Calculated properties

| compound | space group | theory | result |
|---|---|---|---|
| Sn<sub>3</sub>Sb<sub>5</sub> | P-3m1, No. 164 | r2SCAN, from the Fermi surface | mean plasma frequency 3.57 eV |
| Na2AuBi | P63/mmc | r2SCAN+rVV10 | density 7.22 g/cm³; energy above competing phases 43 meV/atom; cohesive energy 2.53 eV/atom; states at Fermi level 0.05 per eV per atom |
| Ba<sub>2</sub>AsCl | P6<sub>3</sub>/mmc, No. 194 | r2SCAN+rVV10 | shear modulus 17.2 GPa; Young's modulus 43.4 GPa |
| ScZrTe<sub>2</sub> | P-6m2, No. 187 | PBEsol | volume 23.8 Å³ per atom |